Computed values

A boron-on-nitrogen antisite paired with a missing nitrogen atom (BN–VN) in hexagonal boron nitride (at the measured lattice, charge 0, spin 1/2, about Cs symmetry, nucleus: B with 2 N at 1.39 to 1.40 Å, 2.71 Å from the atom with the most spin) was studied in hybrid DFT (HSE06), where its nuclear quadrupole coupling constant of ¹¹B equals -4.54 MHz, its EFG asymmetry (Vxx − Vyy)/Vzz equals 0.11, its atomic spin population (Voronoi partitioning) equals 0.000 electrons, its s-projected spin magnetization within the atom's PAW sphere equals -0.002 electrons and its local p-channel spin population (PAW-sphere projection) equals -0.007 electrons.